When Bi2Se2Te (R-3m) is measured, a = 4.218, c = 29.24 Å (tetradymite type). According to PBE+D3(BJ), skippenite (Bi₂Se₂Te) has a unit-cell edge length a of 4.230 Å and a unit cell dimension c of 29.16 Å. According to DFT-PBE, the TiRhCoAl(110) surface in P4mm (6.4 Å film) has a workfunction of 4.64 eV. At the DFT-PBE level, the FeNiB₂(100) surface in I4̄m2 (7.4 Å film) shows a density of states within about 0.2 eV of the Fermi energy of 0.573 states/eV per atom, a spin polarization around the Fermi energy of -25.54 % and a largest single-site spin moment (m_max) of 1.688 Bohr magnetons. According to PET-MAD-S 1.6 (machine-learned potential), the (11-20) surface of Ga3NAs2 in P3m1 (7.5 Å film) has a surface formation energy of 0.29 J/m2.